DFT results

r2SCAN gives Cd substituting for Ag in RbAgHgSe2 (space group C2/m) (1 in 6) a substitution energy of -0.28 eV. PET-OMat-S (machine-learned potential) predicts that a Bi-for-Al substitution in CsCl-type RuAl (1 in 16) has a substitution energy of 2.68 eV. r2SCAN+rVV10 predicts that a Li-for-Sb substitution in Sb2Se2Te (space group R-3m) (1 in 26) (remark: doubtful) has a substitution energy of -1.14 eV. HSE06 predicts that a P-for-O substitution (next to 4 Sn) in a sheet of Sn3CuO4 (1 in 16) has a substitution energy of 5.23 eV. r2SCAN-L predicts that a Co-for-Ir substitution in SrCaIr2Si2 (space group P4mm) (1 in 8) (remark: doubtful: it includes the strain energy of another functional's geometry) has a substitution energy of 0.92 eV. PBEsol gives a Ni-for-Au substitution (site 1 of 2) in Au3Ag12Cu (space group P4/mmm) (1 in 6) a substitution energy of 0.97 eV. MACE-MPA-0 (machine-learned potential) gives Er substituting for Ce in CeMnNi4 (space group F-43m) (1 in 4) a substitution energy of -0.09 eV. PBEsol gives a Te-for-P substitution in rock salt InP (space group Fm-3m) (1 in 27) a substitution energy of -0.24 eV. r2SCAN predicts that Sn substituting for Al (site 2 of 4) in Mo3Al8 (space group C2/m) (1 in 24) has a substitution energy of 1.54 eV. PET-OMAD-S (machine-learned potential) gives a Pd-for-Pt substitution (4-fold site) in YPt4Ga2Al (space group R-3m) (1 in 16) a substitution energy of 0.35 eV. N12 predicts that a La-for-Zr substitution in Ba2ZrTiO6 (space group Fm-3m) (1 in 4) (remark: doubtful: it includes the strain energy of another functional's geometry) has a substitution energy of 4.05 eV. r2SCAN gives a Cl-for-S substitution (site 1 of 2) in Y4CS3 (space group I4/mmm) (1 in 12) a substitution energy of 1.33 eV. r2SCAN+rVV10 predicts that a Si-for-P substitution (site 4 of 4) in InAl2BP4 (space group Pm) (1 in 16) has a substitution energy of 1.20 eV. HSE06 gives a Cr-for-Al substitution (6-fold site) in theta-Al2O3 (1 in 12) a substitution energy of 2.01 eV. OFR2 predicts that Sr substituting for Y (site 1 of 2) in Y6PAs5 (space group C2/m) (1 in 18) (remark: doubtful: it includes the strain energy of another functional's geometry) has a substitution energy of 1.65 eV. PBEsol gives S substituting for O (site 1 of 2) in BaRh4O8 (space group R-3m) (1 in 16) a substitution energy of 0.89 eV.